Crystal & Space group & Case & Theory & Remark & Result \\
\hline
InGaAlSb$_3$ & #44 & (100) surface, 6.7-Å-thick slab & DFT (PBE) & doubtful: it includes the strain energy of another functional's geometry & specific surface energy 0.44 J/m² \\
GeSi2 & C2/m & (001) surface, 3.8 Å film, hydrogen-capped & HSE06@PBE & - & calculated E$_g$^dir 2.759 eV \\
Ga$_2$AlP$_2$Sb & #156 & Sn$_\text{P}$ (next to 1 Al and 3 Ga), 1 of 8 replaced & WC & doubtful: it includes the strain energy of another functional's geometry & substitution energy E$_{sub}$ 1.42 eV \\
GeSi9 & R3m & Mg substituting for Si (site 5 of 9), 1 in 36 & DFT (PBEsol) & - & calculated E$_{LUMO}$ − E$_{HOMO}$ 0.000 eV \\
Ti4Si3Ge & P2/m & neutral Ti vacancy (site 2 of 5), 32-atom cell, from the pure elements & PET-OMAD-S (machine-learned potential) & - & formation enthalpy 1.37 eV \\
Sn$_3$V$_2$O$_8$ & #5 & freestanding sheet, 3 layers thick & rev-vdW-DF2 & - & hole effective mass m$_h$* harmonically averaged over directions 1.246 m_0 \\
ZrWC$_2$ & #187 & (11$\bar{2}$0) surface, 6.1-Å-thick slab & DFT (PBE) & doubtful: it includes the strain energy of another functional's geometry & specific surface energy 2.42 J/m² \\
Pb$_2$SSe & #166 & (11$\bar{2}$0) surface, 8.5-Å-thick slab & DFT-LDA & doubtful: it includes the strain energy of another functional's geometry & specific surface energy 0.45 J/m² \\
lanthanum lutetium oxide & - & (11$\bar{2}$0)-oriented film, about 8 Å thick, orientation given in the ordered crystal's axes, with yttrium in place of the outermost lanthanum & HSE06@PBE & - & electron affinity 1.54 eV \\
NaLaHf$_2$O$_6$ & #44 & - & DFT (PBE) & - & effective mass of electrons 0.83 m_0 \\
aluminum arsenide & - & (001)-oriented film, approximately 8 Å thick, with Sb on the outermost Al sites & optB88-vdW & - & density of states N(E) averaged over approximately E$_F$ ± 0.2 eV 0.446 states/eV per atom \\
vacancy-ordered double perovskite cesium hexachlorostannate & - & Ba$_\text{Cs}$, 1 of 8 replaced & DFT (PBE) & - & cell length a 10.61 angstrom; average of the 12 shortest interatomic distances from the doping site 3.529 angstrom; lattice volume change on a per-atom basis -3.518 % \\
yttrium niobate & #13 & V$_\text{Y}^{×}$, 24-atom cell, chemical potentials of the pure elements & SevenNet-l3i5 (machine-learned potential) & - & formation enthalpy 12.77 eV \\
Si7GeC3Sn3 & Cm & - & DFT (PBEsol) & - & density of states N(E) averaged over approximately E$_F$ ± 0.4 eV 0.136 states/eV per atom \\
tetragonal strontium carbide & - & (110) surface, 8.7-Å-thick slab & PET-MAD-S 1.6 (machine-learned potential) & - & specific surface energy 0.41 J/m² \\
Zn2SnSiO6 & R3 & - & HSE06 hybrid DFT & - & calculated band gap E$_g$ 3.92 eV \\